DFT results

1. a-InGaZnO4 model prepared by cooling at 270 K/ps, Ga atom (bonded to 4 O at 1.81 to 1.89 Å), melt-quench model no. 3, without defects: LAK on r2SCAN geometries (remark: such values missed their lab check; a learned potential made the glass) quadrupole interaction constant C_Q of the ⁷¹Ga nucleus 14.8 MHz